Calculated properties

clean CuO(111), reaction Cu* + BF3(g) → [1 B in Cu's place, with 1 F adsorbed]* + CuF2(g) at a top Cu atom (originally bonded to 3 O), 1.39 nm² supercell
functional: RPBE//r2SCAN+rVV10
remark: not checked against measurements; its electronic state is in doubt; r2SCAN+rVV10 distorts this crystal's cell
reaction energy of the conversion: 2.58 eV

clean CoO(100), reaction Co* + MoF6(g) → [1 Mo in Co's place, with 4 F adsorbed]* + CoF2(g) at a top Co atom (originally bonded to 5 O), 1.42 nm² supercell
functional: HSE06-D3(BJ)//r2SCAN+rVV10
remark: not checked against measurements; the new atom lies far from the old one's site
reaction energy of the conversion: -1.15 eV